substitutional N on an O site with added H near the amorphous Al₂O₃/amorphous InGa₃Zn₂O₈ interface, 0.2 angstroms inside the InGa₃Zn₂O₈ (amorphous) from interface 1 by HISS (remark: one site in one model; a nearby site is lower; a lower state of another sort isn't counted; includes a wider rearrangement of the stack; the passivant doesn't stay bonded at the defect; its depth differs with its charge; not checked against measurements) → binding energy (positive if bound) relative to a free H atom (charge +3 before and after) 3.80 eV
reaction Ru(CH3)Cp(CO)2* → RuCp(CO)2* + CH3* on Ru(0001) precovered with 6.3 CH3 per nm², 1.59 nm² of surface per periodic cell by harmonic transition-state theory on rev-vdW-DF2 (remark: this method missed its lab check on clean surfaces' barriers; the layer rearranges into a higher form than its reference, and a lower one may exist; the search may have missed a lower arrangement of the layer; any barrier to entering the layer is left out; may be too fast, as any rise to the separated fragments isn't counted) → log10 of the reaction probability per collision from the gas (300 °C, if the layer doesn't block it) -3.5